Formula  Space group  Case  Functional  Surface energy [J/m2]
PaOI3  Pnma, orthorhombic  (001)-oriented surface  r2SCAN+rVV10  0.1